According to DFT (r2SCAN), CsMnFeAs2 (cesium manganese iron arsenide) in P4_2/mmc has a formation energy per atom of -0.53 eV/atom.
According to DFT (r2SCAN), CaRh3Si2 (calcium rhodium silicide) in P6/mmm has a ρ of 6.96 g/cm³, a cohesive energy Ec of 5.58 eV/atom and a total density of states (TDOS) at EF of 0.32 per eV per atom.
According to a learned potential, LiVN2 (lithium vanadium nitride) in Pna2_1 has an energy of the lowest competing structure found in a search relative to this crystal (both relaxed with a machine-learning potential, not DFT) of -51 meV/atom.
At the r2SCANh level, LiScS2 (lithium scandium sulfide) in Pmmn shows a computed lowest direct bandgap of 2.54 eV, a ρ of 2.67 g/cm³ and a decomposition energy (negative if stable) of 29 meV/atom.